{"formula": "WMoSTe₃", "sg": "P3m1, no. 156", "case": "neutral Va(Mo) defect, cell size N_atoms = 24", "xc": "rVV10", "remark": "doubtful", "total magnetic moment per cell [Bohr magnetons]": 0.375, "largest local spin magnetic moment μ_spin [Bohr magnetons]": 0.056}
{"formula": "BiSbSeTe₂", "sg": "R3m, no. 160", "case": "ultrathin sheet, 2-layer slab", "xc": "PBE+D3(BJ)", "energy of cleavage [J/m2]": 0.45}